[r²SCAN] HfNiGa (space group Pnma): shear modulus = 68.9 GPa, Young's modulus = 181 GPa
[r²SCAN] LiGdAu2P2 (space group P-3m1): shear modulus = 25 GPa, Young's modulus = 68 GPa
[r²SCAN] L10 AgAu (space group P4/mmm): shear modulus = 27 GPa, Young's modulus = 75 GPa
[r2SCAN+rVV10] NaSbO2(OH)2 (space group Fdd2): shear modulus = 63 GPa, Young's modulus = 159 GPa
[r²SCAN] CeFe2P2 (space group I4/mmm): shear modulus = 87.5 GPa, Young's modulus = 198 GPa
[r²SCAN] GdPt (space group I41/amd): shear modulus = 26 GPa, Young's modulus = 73 GPa
[GGA-PBE] half-Heusler YNiSb: shear modulus = 56 GPa, Young's modulus = 139 GPa
[GGA-PBE] NiMnF6 (space group Fm-3m): shear modulus = 43 GPa, Young's modulus = 111 GPa
[r²SCAN] MgAg2In (space group Fm-3m): shear modulus = 26 GPa, Young's modulus = 70 GPa
[GGA-PBE] ZrBeSi (space group P63/mmc): shear modulus = 117.3 GPa, Young's modulus = 275 GPa
[GGA-PBE] Ta5ReOs4 (space group R-3m), spin polarisation off: shear modulus = 50 GPa, Young's modulus = 140 GPa
[r²SCAN] Y2Au2Zn (space group Immm): shear modulus = 21 GPa, Young's modulus = 58 GPa
[r²SCAN] Cu2Te (space group Fm-3m): shear modulus = 3 GPa, Young's modulus = 8 GPa
[r²SCAN] Sc2Ni2Pb (space group Cmmm): shear modulus = 30 GPa, Young's modulus = 81 GPa
[r²SCAN] Mn2NiSi6 (space group Pmmm): shear modulus = 128 GPa, Young's modulus = 311 GPa
[r2SCAN+rVV10] KAlTe2 (space group I4/mcm): shear modulus = 16 GPa, Young's modulus = 39 GPa